1. tetragonal CuSnO₂ (space group P4mm, #99): PBE+D3 density of electronic states g(E) within roughly 0.2 eV on either side of the Fermi level 0.412 states/eV per atom, average electron speed at the Fermi level 3.561 10⁵ m/s
2. Ta2WCo9 (space group R-3m), (0001) surface, 18.4 Å film: PBE work function Φ 4.88 eV